DFT results

clean ($\bar{1}$11)-oriented monoclinic ZrO$_2$ surface, adsorbed product of the step ZnEt* → Zn* + Et* (earlier: ZnEt2 dissociates at its bond to Et), coverage 0.75 per nm²; r²SCAN on r²SCAN+rVV10 geometries (remark: the product may have lower forms); ΔE$_{vac}$ (adsorbate-covered minus adsorbate-free surface) -0.31 eV
manganese incorporated on nickel sites at the Σ9 symmetric tilt GB (plane (221), rotation axis [1$\bar{1}$0]) in CsCl-type NiAl, 4.06 solute atoms per nm²; DFT (r2SCAN) (remark: a lower structure may exist); nearest-neighbour Mn–Al spacing (minimum) 2.53 Å; nearest-neighbour Mn–Ni spacing (minimum) 2.55 Å; Bader partial charge on the Mn solute -0.42 e; solute-induced expansion normal to the boundary (relative to the clean boundary) 0.10 Å; m_Mn, magnetic moment of the Mn solute 3.23 μ_B
fluorinated (001) surface of monoclinic HfO$_2$ with a bridging F coverage of 7.6 nm⁻², surface Hf atom (bonded to 2 F and 3 O, and to 2 F of the adsorbate; 0.8 Å below the adsorbate-free surface's top heavy atom) beside reacted F2 (split into 2 × F (on Hf)), coverage 0.95 per nm²; r²SCAN ΔSCF on r²SCAN+rVV10 geometries (remark: its lab check passed, but had no case like this; one of several forms of this termination; the surface is metastable, as it has a lower form; its calibration, in a metal, may not carry over; other products may be lower; less sure for a transition metal in a compound); Hf 4f7/2 binding energy (referenced to the vacuum level of the adsorbate-free surface, calibrated to one measured line) 23.34 eV
amorphous silicon oxycarbide with 9% C and no H (modelled as Si42C10O64), reaction Si-C + HBr → Si-Br + H-C of one molecule with one Si-C bond, at one 1.89 Å bond picked as typical, with the attacked Si bonded to 2 O and 2 C, and the leaving C to 4 Si at angles of 82°, 112° and 120° to the bond; PBE0-D3(BJ) on r²SCAN+rVV10 geometries (remark: the glass is a bond-switching model); calculated band gap at Γ of the host cell before the molecule is added 6.84 eV; calculated reactant-state energy gap of the cell at the Gamma point (molecule alongside) 6.86 eV; calculated E$_g$ (Γ point, TS) 5.16 eV; calculated supercell band gap at Γ in the product state 5.90 eV
sulfur-doped GaP (F-43m) with a dopant concentration of 7.7×10²⁰ atoms/cm³ (3.12% of the phosphorus replaced), periodic array of neutral dopants, at the undoped r2SCAN lattice, no spin-orbit coupling; TASK on r²SCAN geometries (remark: the same calculation in HSE06 missed its lab check; the sampled k-points may miss some valleys); optical effective mass of the undoped host with the same number of electrons added in a jellium background 0.402 mₑ; unscreened plasma energy E$_p$ of the undoped host with an equal conduction-electron density on a uniform positive background 1.63 eV
reaction Ni(CH3N(CH3)CH2C(CH3)O)* → Ni* + CH3N(CH3)CH2C(CH3)O* on Ni/Si-terminated NiSi(010) (axes b < a < c); harmonic transition-state theory on r²SCAN+rVV10//rev-vdW-DF2 (remark: the same calculation in rev-vdW-DF2 missed its lab check on barriers; the barrier may be too low, as DFT didn't follow the whole path); log10 k$_f$(200 °C) in s⁻¹ 5.1; log10 k$_f$(300 °C) in s⁻¹ 6.4; log10 k$_f$(400 °C) in s⁻¹ 7.4; log10 k$_b$ (s⁻¹ per site, unit coverages) at 300 °C 4.3
Rh(100) slab, initially bare, with Cl surface coverage of 20.9 atoms per square nanometre, 1.15 nm² cell; RPBE//r²SCAN+rVV10 (remark: a rebuilt layer, which a real surface needn't reach; r2SCAN+rVV10 missed its lab check on level shifts; r2SCAN+rVV10's magnetism here may be an artefact); Φ 6.79 eV; work function change relative to the unmodified surface 1.87 eV
silicon (Si), pair made of Au on a lattice site and Mn at an interstitial site, net spin 3 μB at charge +1 and 4 μB at charge 0; DD-r²SCAN (remark: may be a broken-symmetry spin state); (+/0) charge transition level above the VBM 0.47 eV; (+/0) charge transition level below the CBM 0.68 eV
bare (110)-oriented tantalum surface, C atom (bonded to H, 2 C and Hf, and to 3 Ta of the surface) of intact adsorbed HfCp(NMe2)3, coverage 0.81 per nm²; PBEsol ΔSCF on r²SCAN+rVV10 geometries (remark: not checked against measurements; partly dissociated, with a bond stretched by over 18%); core-level C 1s binding-energy shift (relative to C bonded to H, 2 C and Hf in gaseous HfCp(NMe2)3, after adding the adsorbate-free surface's work function) 0.26 eV
single Re atom on free-standing ML 1H-NbS$_2$ with one empty S column; RPBE on rev-vdW-DF2 geometries (remark: not checked against measurements); out-of-plane migration barrier through the layer from the landing site 2.10 eV
Ti replacing Mo at the (211) twin in C11b-structured MoSi$_2$, substituting on the most open Mo site, one solute atom per 0.85 nm²; DFT (r2SCAN) (remark: not checked against measurements); E$_{seg}$ relative to a substitutional site in bulk MoSi$_2$ (negative if bound) -0.59 eV
the aqueous cleavage of the Si-N bond of Si(NHSiH3)(NH2)2-NHSiH3 (a cluster model of silicon nitride) by HF with HCl, 3 further explicit waters, etchant at 1 mol/L, its parts already together, an alternative to the lowest path found, associative path; ωB97M-V/SMD//B3LYP-D4 (remark: this method missed its lab check; ωB97M-V's Si-N barriers are far below those from measured etch rates); overall free-energy barrier ΔG‡ (25 °C, largest climb from the reactants or any earlier minimum) 31.7 kJ mol⁻¹
polar orthorhombic (Pca21) ZrO2 with Ge on 6.25% of the cation sites and Sn on 6.25% of the cation sites, stress-free, one quasi-random Zr28Ge2Sn2O64 cell, single domain, axis 1 the long one and 3 along the polarization as counted from fluorite; hybrid DFT (HSE06) (remark: not checked against measurements; the polar phase is strongly distorted); stiffness coefficient C11 190 GPa; stiffness coefficient C22 365 GPa; stiffness coefficient C33 357 GPa; stiffness coefficient C23 125 GPa; stiffness coefficient C13 33 GPa; stiffness coefficient C12 83 GPa
hydroxylated α-cristobalite SiO$_2$(101) (single silanols, 4.9 OH/nm²), band of the C-H stretch of CH2 bonded to two C (mixed with the symmetric C-H stretch of CH2 bonded to two C; one mode per cell) at the reacting site after the step O-H* + Ir(MeCp)(chd) → O-Ir(chd)* + MeCpH (chd = 1,3-cyclohexadiene), 1.6 nm² cell; DFT (PBEsol) (remark: the product may have lower forms); ⟨d⟩ of the stretching bonds 1.107 Å
fluorite calcium fluoride, Ag at an interstitial site; hybrid DFT (HSE06) (remark: this charge state isn't settled); nearest-neighbour distance d$_{NN}$ of Ag (neighbour: F), charge +3 2.10 Å; nearest-neighbour distance d$_{NN}$ of Ag (neighbour: F), charge +2 2.07 Å; nearest-neighbour distance d$_{NN}$ of Ag (neighbour: F), charge +1 2.38 Å
C_Si at the coincidence interface of tetragonal MoSi$_2$(110) with elemental Ti(0001), one solute atom per 0.71 nm², matched at 4:9 surface cells, rotated by 0.1°, Ti strained by 2.8% and 2.5%; DFT (r2SCAN) (remark: this method missed its lab check; an idealized interface, with no sites tried inside the Ti; a lower structure may exist; a lower, rearranged form isn't counted; the conductor would break within itself first); Rice-Wang change in work of separation per solute atom, solute on the Ti fracture surface (negative if embrittling) -0.99 eV; change in work of separation per unit area (solute on the Ti fracture surface) -0.22 J m-2
the reaction Mo(acac)2* + O* → Mo(acac)* + CH3C(O)2CHC(CH3)O* on Mo(111), acac: acetylacetonate; RPBE//rev-vdW-DF2 (remark: this method puts whole depositions too far uphill); Δ$_r$E for separately adsorbed species 0.42 eV
Mg diffusion along the coincidence interface of Ir(111) with Ti-terminated TiN(111), matched at 16:13 surface cells, rotated by 13.9°, TiN strained by 0.8% and 0.8%; RPBE (remark: the same calculation in r2SCAN missed its lab check; an idealized interface; metastable, as the host can rebuild around the defect); ΔE for moving the solute from its most stable bulk Ir site to the segregation site (negative = downhill) -0.14 eV
ligand-exchange equilibrium [Cd(C$_2$H$_7$NO)(H$_2$O)$_4$]²⁺ + C$_2$H$_7$NO ⇌ [Cd(C$_2$H$_7$NO)$_2$(H$_2$O)$_2$]²⁺ + 2 H$_2$O in water, ligand, in any protonation state: ethanolamine; LC-ωPBE-D3(BJ)/SMD//B3LYP-D4 with no outer waters (remark: the same calculation in ωB97M-V/SMD missed its lab check; the method's mean absolute error on like measurements is 10.4 log units); log K for binding at 25 °C 7.0
a free-standing (100) film of 6 cation layers cut from antipolar orthorhombic (Pbca) Hf0.5Zr0.5O2, indexed on a 10.0 × 5.2 × 5.1 Å cell, Hf and Zr in alternate planes, with 2 HCl taken up on each face per 27 Å² cell; r²SCAN+rVV10 (remark: the same calculation in HSE06 missed its lab check; sensitive to the arrangement of H; the k-mesh can miss a band edge); IE from the bulk valence band edge (two-face mean) 8.86 eV
CH$_3$CH(CH$_3$)NCHCH$_3$(ads) → CH$_3$CH(CH$_3$)NCCH$_3$(ads) + H(ads) on Al-terminated Ni$_2$Al$_3$(10$\bar{1}$1); harmonic transition-state theory on rev-vdW-DF2 (remark: this method missed its lab check on barriers); log10 k$_f$(200 °C) in s⁻¹ 9.2; log10 k$_f$(300 °C) in s⁻¹ 10.0; log10 k$_f$(400 °C) in s⁻¹ 10.5; log10 k$_b$ (s⁻¹ per site, unit coverages) at 300 °C 9.4; log10 of the reactive sticking coefficient at 300 °C 0.0
bare (0001)-oriented ruthenium surface, P atom (bonded to 3 O and C) of intact adsorbed BuPO3H2, coverage 0.63 per nm²; r²SCAN+rVV10; shortest P–O bond 1.50 Å; distance from P to its farthest bonded O neighbor 1.58 Å; length of the P–C bond 1.78 Å; z coordinate relative to the highest non-hydrogen atom of the slab without adsorbate 3.3 Å
BeSe (F-43m), in shear on (111) along [1-10], other stresses relaxed; DFT (r2SCAN); relative volume change at 21% shear strain -0.3 %; relative volume change at 24.5% shear strain -0.5 %; relative volume change at 28% shear strain -0.8 %; relative volume change at 31.5% shear strain -1.1 %; relative volume change at 35% shear strain -1.3 %; relative volume change at 36.8% shear strain -1.3 %
bare β-Si3N4(0001), Ti atom (bonded to 4 O, and to N of the surface) of intact adsorbed Ti(OiPr)4, coverage 0.67 per nm²; PBEsol ΔSCF on r²SCAN+rVV10 geometries (remark: not checked against measurements; the surface is metastable, as it has a lower form; less sure, as electrons probably drifted into a level that the hole pulls down; less sure for a transition metal in a compound); core-level Ti 2p3/2 binding-energy shift (relative to Ti bonded to 4 O in gaseous Ti(OiPr)4) 0.79 eV
reaction Hf(CH3O)(MeCp)2(CH3)(NH2)* → Hf(CH3O)(MeCp)2(CH3)* + NH2* on Hf/N-terminated HfN(100); r²SCAN+rVV10//rev-vdW-DF2 (remark: this method puts whole depositions too far uphill); Δ$_r$E for separately adsorbed species -0.53 eV
theta-aluminum oxide, pair made of Mg substituting for Al and an Al vacancy defect, charge -1, spin 3/2, on the Al site with 4 O at a mean 1.77 Å and the Al site with 6 O at a mean 1.93 Å, about Cs symmetry, nucleus: O with 3 Al at 1.89 to 1.91 Å and 1 O at 2.17 Å, 5.57 Å from the atom with the most spin; hybrid DFT (HSE06) (remark: the ground state is unsure); p contribution to the site's PAW-sphere spin magnetisation 0.459 electrons
V_Ga + 3 H near the Al$_2$O$_3$/GaN(0001) interface, 0.8 Å into the GaN from interface 1, the Ga face, (0001), of GaN against Al2O3; TASK (remark: one site in one model; one charge is only metastable; includes a wider rearrangement of the stack; the same calculation in HSE06 missed its lab check); trap energy E$_T$ − E$_V$ for the +2/+1 transition, with respect to the GaN valence band -1.81 eV
organosilicate glass (SiCOH) with CH2 as a quarter of its bridges (modelled as Si32C16O48H32), reaction Si-C + HBr → Si-Br + H-C of one molecule with one Si-C bond, at one 1.87 Å bond picked for a low transition state, with the attacked Si bonded to 2 O and 2 C, and the leaving C to 2 H and 2 Si at angles of 109°, 110° and 111° to the bond; r²SCAN on r²SCAN+rVV10 geometries (remark: not checked against measurements; the glass is a bond-switching model); E(pre-reaction complex) − E(empty glass) − E(free molecule) -0.22 eV
amorphous indium zinc oxide with an atomic In:Zn ratio of 1:2, O atom (neighbours Zn at 2.02 Å (which has 4 O), Zn at 2.02 Å (4 O), Zn at 2.05 Å (4 O), In at 2.15 Å (5 O); 1.66 Å from the defect) at an O vacancy (charge +2; the missing O was bonded to 1 In and 3 Zn; nearest metals Zn at 1.8 Å, In at 2.5 Å, Zn at 2.5 Å, Zn at 2.6 Å and In at 3.3 Å), 1 eV broadening, energy scale calibrated to ZnO's measured peak; r²SCAN with a full core hole (remark: such values missed their lab check; a learned potential made the glass; includes a lasting rearrangement of the glass); X-ray absorption onset E$_{onset}$ at the O K edge (0.25 Mb criterion) 531.38 eV; centroid energy of the O K-edge absorption spectrum between 528 and 548 eV 538.50 eV; O K-edge XANES peak energy (peak 1 of 3) 532.3 eV; energy of the 2nd of 3 maxima in the oxygen K-edge X-ray absorption spectrum 535.9 eV; energy position of peak 3 of 3 in the O K-edge absorption spectrum 546.3 eV
the reaction Co(iPr-amd)2* → Co(iPr-amd)* + iPr-amd* on Si-terminated CoSi2(111) precovered with 0.7 iPr-amd per nm², 1.49 nm² cell, iPr-amd: N,N'-diisopropylacetamidinate; r²SCAN+rVV10//rev-vdW-DF2 (remark: the same calculation in rev-vdW-DF2 missed its lab check on clean surfaces' barriers; a lower path may have been missed; only an estimate, as no saddle converged; may be bound too weakly, as this method favours another spin); activation energy (E$_a$) relative to the adsorbed reactant state 1.70 eV; E$_a$,app (from the gas-phase reactant) 0.11 eV
Pt(111) with no preadsorbed species, band of the Mo-O stretch of O bonded to Mo (one mode per cell) at the reacting site after the step MoO2Cl2 → MoO2Cl* + Cl*, 1.1 nm² cell; DFT (PBEsol) (remark: such values missed their lab check in r2SCAN+rVV10; the product may have lower forms); harmonic vibrational frequency 982 cm-1
SiO$_2$ on (111)-oriented Si, Si atom (bonded to 4 O at 1.59 to 1.75 Å; 2.3 Å from the defect's centre; 1.8 Å into the amorphous SiO2 from the interface) at interstitial H (charge +1; 1.4 Å into the amorphous SiO2 from the interface) in a stack; PBEsol ΔSCF on HSE06 geometries (remark: atoms' shifts narrowly missed their lab check; one small model of the interface; the frozen core made Si's shifts 12% too large in test molecules); Si 2p CLS vs. the same atom with the defect absent 1.29 eV; initial-state Si 2p binding energy shift relative to the same atom in the defect-free structure 1.31 eV; final-state (screening) contribution to the Si 2p binding energy shift relative to the same atom in the defect-free structure -0.02 eV